Calculated properties

According to r2SCAN meta-GGA, molybdenum substituting for aluminum at the Σ3 (112)[1-10] symmetric tilt grain boundary in L1_2 Al3Sc (solute swapped for an Al atom 0.4 Å from the plane of the boundary, one per 1.64 nm² of boundary area) (remark: not checked against measurements; the solute relaxes over 1 Å off that site) has a segregation energy from a substitutional site in bulk Al3Sc (negative if bound) of -0.82 eV.
At the r2SCAN meta-GGA level, Cu substituting for Sc at the coincidence interface of Al3Sc(111) with N-terminated WC-type TaN(0001) (substituting on the most open Sc site, one solute atom per 0.87 nm², matched at 1:4 surface cells, rotated by 0°, TaN strained by -1.6% and -1.6%) (remark: not checked against measurements; an idealized interface, with no sites tried inside the TaN) shows a segregation energy from a substitutional site in bulk Al3Sc (negative if bound) of -0.42 eV.